DFT results

compound & space group & system & functional & strain normal to the (110) plane [%] \\
\hline
Ga$_2$At$_3$ & I4$_1$/amd & -1.5% biaxial strain in the (110) plane & r²SCAN & 1.454 \\
TaNi$_6$Sn & P4/mmm & -2% biaxial strain in the (110) plane & r²SCAN & 1.718 \\
iron digermanide (FeGe$_2$) & I4/mcm & +2.4% biaxial strain in the (110) plane & r²SCAN & -0.783 \\
SnSi$_2$ & I4$_1$/amd & +0.8% biaxial strain in the (110) plane & r²SCAN & -0.648 \\
Hf8Rh2AgAu & I4/mmm & -3% biaxial strain in the (110) plane & r²SCAN & 3.047 \\
beryllium oxide (BeO) & P4$_2$/mnm & -2% biaxial strain in the (110) plane & r²SCAN & 1.055 \\
chalcopyrite magnesium silicon arsenide & - & -2% biaxial strain in the (110) plane & r²SCAN & 1.766 \\
CdSb$_2$ & I4$_1$22 & +0.75% biaxial strain in the (110) plane & r²SCAN & -0.403 \\